DFT results

Compound; System; Method; Remark; Result
a 4-atom Ir cluster on α-cristobalite SiO2(101) with 4.9 NH2 per nm²; lowest flat-lying form; r²SCAN+rVV10; "may include a change of the surface itself; the surface is metastable, as it has a lower form"; "minimum Ir-Ir interatomic distance in the cluster 2.39 Å; nearest-neighbor distance to a surface N atom 2.09 Å; sum of the Bader charges of the cluster atoms -0.31 e; Hirshfeld net spin population N↑ − N↓ of the cluster 3.9 Bohr magnetons; cluster adhesion energy referenced to the unrelaxed gas-phase cluster in its supported shape (positive means bound) 4.23 eV"
a 5-atom Ir cluster on Pt(111); lowest flat-lying form; r²SCAN+rVV10; includes a change of the slab's own moment; "minimum Ir-Ir interatomic distance in the cluster 2.52 Å; nearest-neighbor distance to a surface Pt atom 2.56 Å; sum of the Bader charges of the cluster atoms 0.36 e; Hirshfeld net spin population N↑ − N↓ of the cluster 4.2 Bohr magnetons; cluster adhesion energy referenced to the unrelaxed gas-phase cluster in its supported shape (positive means bound) 13.73 eV"
a 6-atom Ir cluster on bare monoclinic HfO2(-111); lowest heaped or upright form; r²SCAN+rVV10; -; "minimum Ir-Ir interatomic distance in the cluster 2.41 Å; nearest-neighbor distance to a surface O atom 1.97 Å; sum of the Bader charges of the cluster atoms -0.06 e; Hirshfeld net spin population N↑ − N↓ of the cluster 3.7 Bohr magnetons; cluster adhesion energy referenced to the unrelaxed gas-phase cluster in its supported shape (positive means bound) 8.87 eV"
a 2-atom Ir cluster on bare α-Al2O3(0001); lowest flat-lying form; r²SCAN+rVV10; the flat form isn't level; "minimum Ir-Ir interatomic distance in the cluster 2.30 Å; nearest-neighbor distance to a surface O atom 2.10 Å; sum of the Bader charges of the cluster atoms -0.25 e; Hirshfeld net spin population N↑ − N↓ of the cluster 3.7 Bohr magnetons; cluster adhesion energy referenced to the unrelaxed gas-phase cluster in its supported shape (positive means bound) 3.63 eV"
iridium cluster (n = 5) on a bare TaC(100) substrate; lowest-energy flat-lying configuration; r²SCAN+rVV10; -; "minimum Ir-Ir interatomic distance in the cluster 2.69 Å; nearest-neighbor distance to a surface C atom 1.88 Å; sum of the Bader charges of the cluster atoms -2.47 e; Hirshfeld net spin population N↑ − N↓ of the cluster 0.0 Bohr magnetons; cluster adhesion energy referenced to the unrelaxed gas-phase cluster in its supported shape (positive means bound) 22.29 eV"
cluster of 4 Ir atoms on Co(0001); lowest-energy flat-lying configuration; RPBE; -; "minimum Ir-Ir interatomic distance in the cluster 2.48 Å; nearest-neighbor distance to a surface Co atom 2.44 Å; sum of the Bader charges of the cluster atoms -1.01 e; Hirshfeld net spin population N↑ − N↓ of the cluster 3.4 Bohr magnetons; cluster adhesion energy referenced to the unrelaxed gas-phase cluster in its supported shape (positive means bound) 9.54 eV"
Ir_2 on Si(100)-(2×1) fully terminated by H at one H per dimer atom; putative global minimum, including any reaction with the surface; r²SCAN+rVV10; it reacts with the surface, and a lower structure may well be missing; "minimum Ir-Ir interatomic distance in the cluster 2.58 Å; nearest-neighbor distance to a surface H atom 1.61 Å; Hirshfeld net spin population N↑ − N↓ of the cluster 0.0 Bohr magnetons; cluster adhesion energy referenced to the unrelaxed gas-phase cluster in its supported shape (positive means bound) 8.60 eV"
cluster of 6 Ir atoms on Cu(100); minimum-energy piled-up or vertical arrangement; r²SCAN+rVV10; -; "minimum Ir-Ir interatomic distance in the cluster 2.39 Å; nearest-neighbor distance to a surface Cu atom 2.45 Å; sum of the Bader charges of the cluster atoms -1.22 e; Hirshfeld net spin population N↑ − N↓ of the cluster 2.8 Bohr magnetons; cluster adhesion energy referenced to the unrelaxed gas-phase cluster in its supported shape (positive means bound) 14.48 eV"
iridium cluster (n = 5) on a bare RuO2(110) substrate; lowest-energy flat-lying configuration; PBEsol; the slab's magnetism may be an artefact; "minimum Ir-Ir interatomic distance in the cluster 2.35 Å; nearest-neighbor distance to a surface O atom 1.90 Å; sum of the Bader charges of the cluster atoms 1.48 e; Hirshfeld net spin population N↑ − N↓ of the cluster 0.0 Bohr magnetons; cluster adhesion energy referenced to the unrelaxed gas-phase cluster in its supported shape (positive means bound) 11.43 eV"
3-atom Ir cluster on TiN(111), with a full layer of O in the places of the next N, and H on one O in three; lowest-energy flat-lying configuration; r²SCAN+rVV10; an idealized termination; "minimum Ir-Ir interatomic distance in the cluster 2.25 Å; nearest-neighbor distance to a surface O atom 2.01 Å; sum of the Bader charges of the cluster atoms 0.35 e; Hirshfeld net spin population N↑ − N↓ of the cluster 1.6 Bohr magnetons; cluster adhesion energy referenced to the unrelaxed gas-phase cluster in its supported shape (positive means bound) 2.73 eV"
cluster of 3 Ir atoms on W(110); minimum-energy piled-up or vertical arrangement; r²SCAN+rVV10; -; "minimum Ir-Ir interatomic distance in the cluster 2.39 Å; nearest-neighbor distance to a surface W atom 2.48 Å; sum of the Bader charges of the cluster atoms -1.75 e; Hirshfeld net spin population N↑ − N↓ of the cluster 0.0 Bohr magnetons; cluster adhesion energy referenced to the unrelaxed gas-phase cluster in its supported shape (positive means bound) 13.39 eV"
Ir_6 cluster supported on bare rutile TiO2(110); minimum-energy piled-up or vertical arrangement; r²SCAN+rVV10; depends on the slab's thickness; "minimum Ir-Ir interatomic distance in the cluster 2.35 Å; nearest-neighbor distance to a surface O atom 2.04 Å; sum of the Bader charges of the cluster atoms 0.87 e; Hirshfeld net spin population N↑ − N↓ of the cluster 4.2 Bohr magnetons; cluster adhesion energy referenced to the unrelaxed gas-phase cluster in its supported shape (positive means bound) 6.92 eV"